Calculated properties

- θ-CuAl₂, Sn in dilute solid solution: DFT (r2SCAN) (remark: it replaces Al; with a chemical potential of 0.0 eV for the replaced atom) enthalpy of dissolution of the solute from its elemental form 0.81 eV
- MgPd₅P (P4/mmm, #123), Al in dilute solid solution: DFT (r2SCAN) (remark: it replaces Mg; with a chemical potential of -2.03 eV for the replaced atom) enthalpy of dissolution of the solute from its elemental form -2.65 eV
- NiAs-type PdTe, Si in dilute solid solution: DFT (r2SCAN) (remark: it replaces Te; with a chemical potential of -0.25 eV for the replaced atom) enthalpy of dissolution of the solute from its elemental form -0.32 eV
- Mo5Ge3 (I4/mcm), dilute Ca solute: DFT (r2SCAN) (remark: it replaces Mo; with a chemical potential of -0.16 eV for the replaced atom) enthalpy of dissolution of the solute from its elemental form 0.52 eV
- D019 Mn₃Ge, Ca in dilute solid solution: DFT (r2SCAN) (remark: it replaces Mn; with a chemical potential of -0.05 eV for the replaced atom) enthalpy of dissolution of the solute from its elemental form 1.35 eV
- MnPt (P4/mmm, #123), Hf in dilute solid solution: DFT (r2SCAN) (remark: it replaces Mn; with a chemical potential of -1.23 eV for the replaced atom) enthalpy of dissolution of the solute from its elemental form -1.62 eV
- α-Hf, Rh in dilute solid solution: DFT (r2SCAN) (remark: it replaces Hf) enthalpy of dissolution of the solute from its elemental form -0.29 eV, enthalpy of solution at saturation 1.63 eV, solute relaxation volume -11.6 Å³ per solute atom